spinel cadmium indium oxide [Fd-3m] by hybrid DFT (HSE06) → theoretical E_g^dir 2.61 eV, bandgap calculated with spin–orbit coupling (SOC) 2.53 eV
monoclinic Na17Fe5O16 [Cm] by r2SCAN+U → theoretical E_g^dir 2.19 eV